Simulation summary

Crystal  Case  Method  Remark  O K-edge absorption intensity at the top of peak 1 of 2 (as a cross section) [Mb]  X-ray absorption cross-section σ at the 2nd of 2 O K-edge peaks [Mb]
amorphous InGaZnO4  O atom (neighbours Zn at 1.90 Å (which has 4 O), Zn at 1.97 Å (5 O), In at 2.11 Å (6 O), Zn at 2.26 Å (5 O)), defect-free, quenched sample 3, 1 eV broadening, energy scale calibrated to ZnO's measured peak  LAK with a full core hole on r2SCAN geometries  not checked against measurements; a learned potential made the glass  0.90  1.04